DFT (r2SCAN) gives H-decorated O vacancy near the interface of amorphous La2O3 on amorphous SiO2 (1.8 Å from interface 1 on the amorphous La2O3 side) (remark: one site in one model; the passivant doesn't stay bonded at the defect; includes a wider rearrangement of the stack; an unsure charge correction; the same calculation in HSE06 missed its lab check) a thermodynamic transition level ε(+3/+1) relative to the valence band maximum of amorphous La2O3 of 2.39 eV.